When Hf4Ru3Co [No. 47] (biaxially strained by +0.5% in the (001) plane) is calculated with PBEsol, the longest distance from Co to its first shell of neighbours is 2.771 Å and the strain normal to the (001) plane is -0.473 %.